Computed values

Cd incorporated on the Ge sublattice in α-GeSe in No. 62 (substitution level 1/16) was studied in GGA-PBEsol (remark: doubtful: it includes the strain energy of another functional's geometry), where its substitution energy equals -0.05 eV.

Within GGA-PBEsol, S incorporated on the Te sublattice in CuAlSeTe in No. 9 (substitution level 1/10) is found to have a substitution energy of -0.90 eV.

Ru incorporated on the Cd sublattice in stannite Cu2CdSiTe4 (substitution level 1/4) was studied in MACE-MPA-0 (machine-learned potential), where its substitution energy equals 2.07 eV.

Within r²SCAN, Ti substituting for Zr in MgZrPtAg in F-43m (1 in 8) is found to have a substitution energy of 0.43 eV.

Ta incorporated on the Hf sublattice (6-fold site) in Hf5Si4 in No. 92 (substitution level 1/20) was studied in HSE, where its substitution energy equals -0.06 eV.

C incorporated on the N sublattice (6-fold site) in Mg3MnN3 in No. 63 (substitution level 1/12) was studied in HSE, where its substitution energy equals 3.07 eV.

Bi incorporated on the W sublattice (site 1 of 2) in NbW2MoS8 in No. 1 (substitution level 1/6) was studied in GGA-PBEsol (remark: doubtful: it includes the strain energy of another functional's geometry), where its substitution energy equals 5.56 eV.

Zn incorporated on the Al sublattice in W2MoAl in No. 131 (substitution level 1/8) was studied in r²SCAN, where its substitution energy equals 1.00 eV.

Within HSE, Mn substituting for Co in Ta2CoSi2 in C2/m (1 in 6) is found to have a substitution energy of 1.74 eV.

Te incorporated on the Se sublattice in Hf2SnS5Se in No. 156 (substitution level 1/4) was studied in vdW-DF2 (remark: doubtful: it includes the strain energy of another functional's geometry), where its substitution energy equals 1.02 eV.

Within BLYP, In incorporated on the Cd sublattice (next to 2 S and 2 Se) in Cd4S3Se in No. 115 (substitution level 1/16) (remark: doubtful: it includes the strain energy of another functional's geometry) is found to have a substitution energy of 0.52 eV.

Be substituting for Al in MnAl in Pm-3m (1 in 16) was studied in GGA-PBEsol, where its substitution energy equals 0.52 eV.

Within r²SCAN, In incorporated on the Hf sublattice in BaPbHf2O6 in No. 38 (substitution level 1/6) (remark: doubtful) is found to have a substitution energy of 8.05 eV.

Within SevenNet-0 (machine-learned potential), B substituting for C (site 2 of 2) in TiMoC in R3m (1 in 8) is found to have a substitution energy of 0.48 eV.

Within SOGGA11, Lu incorporated on the Ba sublattice (7-fold site) in beta-K2SO4-type Ba2SiO4 (substitution level 1/8) (remark: doubtful: it includes the strain energy of another functional's geometry) is found to have a substitution energy of 1.78 eV.

Within r²SCAN, Cd incorporated on the Ta sublattice in LaTaO4 in No. 36 (substitution level 1/4) is found to have a substitution energy of 12.23 eV.